crystal & case & method & remark & Fermi level above the amorphous Si3N4 VBM at which charge states 0 and -2 have equal formation energy [eV] \\
\hline
silicon interstitial close to the SiO2/Si3N4 interface & 2.4 Å inside amorphous Si3N4 from interface 1, 2×N + 1×O + 1×Si bonding in charge state +2, 2×N + 1×Si in charge state -2 & r2SCAN meta-GGA & one site in one model; the glass itself may hold the carrier; includes a wider rearrangement of the stack; the defect moves or rebonds away from this site; its depth differs with its charge; the same calculation in HSE06 missed its lab check & 2.61 \\